an O vacancy near the interface of monoclinic HfO2(001) on amorphous SiO2, 2.5 Å into the monoclinic HfO2 from interface 1, at a site bonded to 4 Hf / HISS (remark: one site in one model; shallow levels aren't counted) / lowest-formation-energy charge state at the VBM of monoclinic HfO₂: 2 e / q_stable (EF at CBM of m-HfO₂): -2 e